[DFT (r2SCAN)] NH4Ga(HPO3)2 (P63, hexagonal): ω_max(Γ) without LO-TO splitting = 3460 1/cm, frequency of the most intense Raman mode in the 700–1400 cm⁻¹ range = 1006 1/cm, Raman efficiency of the most intense line between 700 and 1400 cm⁻¹ = 18.9 10⁻⁹ per cm and steradian, total Raman efficiency S_tot in the 700–1400 cm⁻¹ window without LO lines = 62.4 10⁻⁹ per cm and steradian, area of the most intense Raman band in the 700–1400 cm⁻¹ range as a percentage of the full-spectrum area = 6 %
[phonons alone in PBEsol, at 300 K] Y3ZnCl3 (Pm-3m, cubic): 300 K mean free path of conduction electrons = 29.0 nm
[DFT (r2SCAN)] YPd2Be3 (Cmmm): formation energy from the elements = -0.56 eV atom⁻¹
[r2SCAN, of the electrons alone, at long wavelengths] SrNiO2 (Cmcm, orthorhombic): optical index n = 2.230, double refraction = 0.556
[r2SCAN+rVV10] SiCl2 (P21/m, monoclinic): formation energy from the elements = -1.17 eV atom⁻¹
[hybrid DFT (HSE06)] Ba2MgPdH6 (Fm-3m, cubic): calculated Eg (direct) = 0.93 eV, ρ = 5.08 g/cm3, decomposition energy ΔEd (compound minus competing phases) = 103 meV atom⁻¹
[r2SCAN+rVV10] SnGeO3 (R-3, rhombohedral): calculated Eg = 2.25 eV
[r2SCAN, of the electrons alone, at long wavelengths] Pb2Ti3O8 (C2/m, monoclinic): double refraction = 0.129, optical index n = 2.390
[HSE06, on the structure from r2SCAN+rVV10] LiVRhGa (F-43m, cubic): optical dielectric constant ε∞ calculated with HSE06 = 27.63
[linear response in PBEsol] SrOs2P2 (I4/mmm, tetragonal): electron-phonon coupling parameter λel-ph = 0.47
[DFT (r2SCAN)] ordered LiCd0.5Zn0.5F3 (R-3, rhombohedral): ρ = 4.38 g/cm3, cohesive energy (E_coh) = 3.84 eV atom⁻¹
[DFT (r2SCAN)] LiMoTc2 (Fm-3m, cubic): ρ = 8.97 g/cm3, cohesive energy (E_coh) = 4.71 eV atom⁻¹, DOS(EF) = 1.02 per eV per atom
[r2SCAN+rVV10] K2CuGaP2 (Pmma, orthorhombic): calculated Eg = 0.00 eV
[DFT (r2SCAN)] elpasolite Rb2NaBiF6: electron effective mass = 1.77 m_e
[hybrid DFT (HSE06)] Ba3Ir(CN)3 (P63/m, hexagonal): calculated Eg (direct) = 1.72 eV
[r2SCAN+rVV10] Nd4N3S (Pm-3m, cubic): average volume per atom = 18.8 Å^3/atom